Computed values

1. Cd4Hg3SeTe6 (P1), neutral Te vacancy (site 1 of 6), 28-atom cell, from the pure elements: N12 (remark: doubtful: it includes the strain energy of another functional's geometry) formation energy 1.60 eV
2. PbBPO5 (P3121), neutral O vacancy (next to 1 P), 24-atom cell, from the pure elements: r2SCAN+rVV10 formation energy 4.39 eV
3. ScRu6P4 (P-6m2), neutral Ru vacancy (4-fold site), 33-atom cell, from the pure elements: r2SCAN+SOC formation energy 1.36 eV
4. YFeSi (P4/nmm), neutral Fe vacancy, 24-atom cell, from the pure elements: MACE-MPA-0 (machine-learned potential) formation energy 1.11 eV
5. In6GaAs2Sb5 (Cm), neutral Sb-on-As antisite (next to 1 Ga and 3 In), 42-atom cell, from the pure elements: DFT (PBEsol) formation energy 0.24 eV
6. Ga4PdSc5 (No. 123), neutral Ga vacancy (V_{Ga}) (8-fold site), 40-atom cell, chemical potentials of the pure elements: r2SCAN+D3(BJ)-ATM (remark: doubtful: it includes the strain energy of another functional's geometry) formation energy 1.36 eV
7. Ga3In4BP8 (No. 3), neutral P vacancy (V_{P}) (site 3 of 4), 32-atom cell, chemical potentials of the pure elements: r2SCAN+D3(BJ)-ATM formation energy 2.40 eV
8. NiRhCa2Ge2 (No. 115), neutral Ca vacancy (V_{Ca}), 24-atom cell, chemical potentials of the pure elements: HSE06 hybrid DFT (remark: doubtful: it includes the strain energy of another functional's geometry) formation energy 2.14 eV
9. AlGa3P3Sb (No. 38), neutral antisite Sb on the Al sublattice (Sb_{Al}), 32-atom cell, chemical potentials of the pure elements: SevenNet-l3i5 (machine-learned potential) formation energy 1.66 eV
10. Rh4La2Ge3Si (No. 115), neutral antisite Ge on the Si sublattice (Ge_{Si}), 40-atom cell, chemical potentials of the pure elements: r2SCAN meta-GGA formation energy 0.24 eV
11. NbLaBa2O6 (No. 14), neutral antisite Nb on the La sublattice (Nb_{La}), 40-atom cell, chemical potentials of the pure elements: DFT (PBEsol) formation energy 2.80 eV
12. Sn2Pb2S3Te (No. 2), neutral Sn vacancy (V_{Sn}), 32-atom cell, chemical potentials of the pure elements: HSE06 hybrid DFT (remark: doubtful: it includes the strain energy of another functional's geometry) formation energy 0.66 eV
13. TaNbAgS4, neutral Ta vacancy in a sheet, 28-atom cell, from the pure elements: r2SCAN+SOC formation energy 4.98 eV
14. CoRhNb2 (No. 123), neutral Nb vacancy (V_{Nb}), 32-atom cell, chemical potentials of the pure elements: r2SCAN meta-GGA (remark: doubtful) formation energy 1.71 eV
15. HgSb2 (No. 164), neutral Hg vacancy (V_{Hg}), antimony-rich, 27 atoms/cell: r2SCAN meta-GGA formation energy 0.25 eV
16. Bi2Ba4O (No. 11), neutral Bi vacancy (V_{Bi}) (11-fold site), 28-atom cell, chemical potentials of the pure elements: HSE06 hybrid DFT (remark: doubtful: it includes the strain energy of another functional's geometry) formation energy 3.39 eV
17. Al2Cu2NiIrTi2 (No. 115), neutral antisite Ni on the Cu sublattice (Ni_{Cu}) (site 2 of 2), 32-atom cell, chemical potentials of the pure elements: SevenNet-l3i5 (machine-learned potential) formation energy -0.63 eV
18. CmPt2 (Fd-3m), neutral Cm-on-Pt antisite, 24-atom cell, Cm-rich: DFT (PBEsol) formation energy 0.55 eV
19. Pd3WTi2Ge3 (No. 38), neutral Ge vacancy (V_{Ge}) (next to 6 Pd, 2 Ti and 1 W), 36-atom cell, chemical potentials of the pure elements: HSE06 hybrid DFT (remark: doubtful: it includes the strain energy of another functional's geometry) formation energy 1.59 eV
20. Zn6Fe6Hf (No. 12), neutral Zn vacancy (V_{Zn}) (site 3 of 3), 26-atom cell, chemical potentials of the pure elements: MACE-MPA-0 (machine-learned potential) formation energy 1.29 eV
21. Bi2RuCaO8 (No. 10), neutral O vacancy (V_{O}) (site 1 of 3), 24-atom cell, chemical potentials of the pure elements: SOGGA formation energy 0.47 eV
22. MnS2O6F2 (P-3), neutral F vacancy, 33-atom cell, from the pure elements: DFT-LDA (remark: doubtful: it includes the strain energy of another functional's geometry) formation energy 3.26 eV
23. AlGaS2Se (No. 8), neutral S vacancy (V_{S}) (2-fold site), 30-atom cell, chemical potentials of the pure elements: DFT-LDA (remark: doubtful: it includes the strain energy of another functional's geometry) formation energy 2.15 eV
24. In6PSb5 (Cm), neutral P-on-Sb antisite (site 2 of 5), 36-atom cell, from the pure elements: revTPSS (remark: doubtful: it includes the strain energy of another functional's geometry) formation energy 0.00 eV